DFT results

Calculations on the neutral fluorine vacancy (V_{F}) in Ba2OFAt (C2/m) (30-atom host supercell) with HLE17 yield a net spin moment of the cell of 1.013 μB and a largest spin moment on one atom of 0.036 μB.
Calculations on neutral interstitial boron (B_{i}) in NaBH3 (P-1) (60-atom host supercell) with r²SCAN yield a net spin moment of the cell of 1 μB and a largest spin moment on one atom of 0.074 μB.
Calculations on an arsenic atom occupying a phosphorus lattice site (As_{P}) in MgCrP2O7 (C2) (As doping level: 25%) with GAM yield a net spin moment of the cell of 8.001 μB and a largest spin moment on one atom of 3.775 μB.
Calculations on an arsenic atom occupying an oxygen lattice site (As_{O}) (4-fold site) in strontium orthostannate (Cmce) (1 out of 16) with vdW-DF-C09 (remark: doubtful) yield a net spin moment of the cell of 0.333 μB and a largest spin moment on one atom of 0.095 μB.
With r²SCAN, we obtain for a phosphorus atom occupying an oxygen lattice site (P_{O}) (site 1 of 2) in Sc2CoSnO6 (R3) (1 out of 24) a net spin moment of the cell of 11 μB and a largest spin moment on one atom of 2.621 μB.
With revTPSS, we obtain for a neutral As vacancy in In2Al2P3As (Cmm2) (32-atom cell) a net spin moment of the cell of 1 μB and a largest spin moment on one atom of 0.069 μB.
Calculations on an antimony atom occupying a germanium lattice site (Sb_{Ge}) in Li2SnGeS4 (Cm) (1 out of 4) with TASK yield a net spin moment of the cell of 1 μB and a largest spin moment on one atom of 0.190 μB.
Calculations on a carbon atom occupying an oxygen lattice site (C_{O}) (next to 3 Al) in CaTi2O4-type magnesium aluminum oxide (C doping level: 6.25%) with AM05 yield a net spin moment of the cell of 1.999 μB and a largest spin moment on one atom of 0.729 μB.